DFT results

Se2 W1 [P-6m2] by HSE06+SOC → undoped conductivity over relaxation time (a, 900 K) 0.0020 ×10¹⁸ per Ω m s
Cd1 Hg2 Se1 Te2 [Cmc2₁] by HSE06+SOC → undoped conductivity over relaxation time (c, 300 K) 0.0072 ×10¹⁸ per Ω m s, undoped conductivity over relaxation time (c, 600 K) 0.21 ×10¹⁸ per Ω m s, undoped conductivity over relaxation time (c, 900 K) 0.77 ×10¹⁸ per Ω m s